Al3InN2P2 [Pm] by PET-OMat-S (machine-learned potential) (remark: without LO-TO splitting) → highest optical phonon frequency at Γ 599 1/cm
AsIn2Sb [P3m1] by PBE (remark: doubtful: it includes the strain energy of another functional's geometry) → E_form -0.1 eV atom⁻¹
GeSiO4 [Cmmm], -1% biaxial strain in the (100) plane by PBE → cell volume per atom 9 Å³ per atom
YScInN3 [P3m1] by PBE → C33 325.8 GPa, C44 79.06 GPa, Hill-averaged Poisson ratio 0.262, longitudinal wave velocity of the polycrystalline aggregate 6.957 km/s, transverse elastic wave velocity in the polycrystal 3.950 km/s, Debye temperature from elastic constants 554.8 K
Cu2Sb2Sr [P4/nmm], ε_biax = +0.5% in the (001) plane by revTPSS → near-Fermi-level density of states (DOS, window half-width ≈ 0.2 eV) 0.310 states/eV per atom
Fe3Y [R-3m], ε_biax = -1.6% in the (0001) plane by PBE → cell volume per atom 15 Å³ per atom
Ge2MgO7Sr2 melilite, under uniaxial strain of +0.5% in the [001] direction by r2SCAN → lattice parameter a 8.171 Å, c-axis length 5.352 Å, density 4.245 g/cm^3, average nearest-neighbour interatomic distance 1.904 Å, shortest bond length from O to its first coordination sphere 1.732 Å, longest center-to-vertex distance in the O coordination polyhedron 1.937 Å
GaIn3N4 [P3m1] by PBEsol (remark: without LO-TO splitting) → highest optical phonon frequency at Γ 647 1/cm
MgO4SnZn2 [Cm] by LDA → cell volume per atom 12 Å³ per atom
AsGa3P2 [C2221] by HSE06@PBE → calculated band gap 1.9 eV
Ag2CuGe [P3m1], at 5 GPa by PBE → cell volume per atom 16 Å³ per atom
AlGaIn2O6 [Cm], ε_biax = -1% in the (001) plane by r2SCAN → cell volume per atom 12 Å³ per atom
AlLuO6Sc2 [P-6m2] by SevenNet-0 (machine-learned potential) → cell volume per atom 12 Å³ per atom
orthorhombic zinc tin nitride [Pna21] by r2SCAN → E_form -0.1 eV atom⁻¹
Na2SiBrI5 [I4mm] by PBEsol → density 3.824 g/cm^3, average nearest-neighbour interatomic distance 2.726 Å, lattice parameter a 7.853 Å, c-axis length 11.10 Å, mean Na-site bond distance (CN = 12) 3.938 Å
FeNi2Rh [Fm-3m], constrained to the FeCoNi2 lattice by LDA → near-Fermi-level density of states (DOS, window half-width ≈ 0.2 eV) 1.594 states/eV per atom, mean Fermi velocity ⟨v_F⟩ 2.235 10⁵ m/s, spin polarization near E_F 9.93 %, max. atomic spin moment m_s 2.257 Bohr magnetons